Calculated properties

When an O atom (bonded to 1 In and 3 Zn; 2.86 Å from the defect) at an O vacancy (charge +2; the missing O was bonded to 1 Ga and 2 Zn; nearest metals Zn at 1.9 Å, Ga at 2.1 Å, Zn at 2.6 Å, Zn at 2.8 Å and Zn at 3.3 Å) in amorphous InGaZnO4 is calculated with LAK on r²SCAN geometries (remark: such values missed their lab check; a learned potential made the glass; the sign means little, as η is near 1), the quadrupole coupling C_Q of ¹⁷O is 1.79 MHz.